formula; system; theory; min. Sb-C distance (centre to ligand) [Å]; max. central atom-ligand distance d(Sb-C) [Å]; r(Sb-N) [Å]; C–Sb–C valence angle [degrees]; smallest ∠(C–Sb–N) [degrees]; largest ∠C–Sb–N [degrees]
gaseous SbMe2(NEt2); name: (diethylamido)dimethylantimony; ωB97X-D3(BJ); 2.135; 2.145; 2.015; 94; 96; 100